DFT results

formula  space group  method  remark  formation energy per atom [eV atom⁻¹]
Al$_3$As$_4$BiGa$_2$InSb  Cm, #8  GGA-PBEsol  -  -0.18
lead metaniobate  C2/m, #12  r2SCAN+rVV10  -  -2.62
AlPSi  R3m, #160  DFT-LDA  doubtful: it includes the strain energy of another functional's geometry  -0.35
Ca$_2$O$_2$SeTeZn$_2$  P3m1, #156  r2SCAN meta-GGA  -  -1.88
Rb2NaInBr4  P2/m  SevenNet-l3i5 (machine-learned potential)  -  -1.50
PoTeCl2  C2/m  rVV10  -  -0.52
BaRuP  P4/nmm  AM05  -  -0.90
HfLi$_3$Se$_6$Zr$_2$  P-31m, #162  PET-OMAD-S (machine-learned potential)  -  -1.38
TiSe2Cl2  P-1  optB88-vdW  doubtful: it includes the strain energy of another functional's geometry  -1.23
Zr8Fe3Ge  P422  r2SCAN meta-GGA  -  -0.18
CuPt$_4$Ta$_3$  Pmmm, #47  HSE06 hybrid DFT  -  -0.59
NbAlCo4  F-43m  HSE06 hybrid DFT  doubtful  -0.20
Al$_3$As$_2$Sb  P3m1, #156  GGA-PBEsol  -  -0.29
AlAuCuZn  P4mm, #99  MS-PBEl  -  -0.28
VWNbRu  F-43m  GGA-PBEsol  -  -0.08
CN$_3$Ti$_2$V$_2$  Cmmm, #65  optPBE-vdW  -  -1.34